Simulation summary

Q: What does a mean-field microkinetic model on optB88-vdW//rev-vdW-DF2 (worse than guessing on published processes) give for thermal ALD of Mo on Mo(110) from Mo(PhEt)2, then O2, then CH3OH (doses: 10 Pa for 2 s then 100 Pa for 10 s then 100 Pa for 10 s, with 5 s purges, PhEt: ethylbenzene) (remark: this model missed its lab check; the model has no sink for the precursor's carbon, so any that stays limits growth; saturation is unsure, as dense layers rebuild the surface; no growth of Mo; that may be false, as this functional puts deposition too far uphill; a gap in growth may be false, as a full layer can jam in the model)?
A: The net number of Mo atoms deposited per unit area per cycle at 400 °C is 0.059 atoms/nm².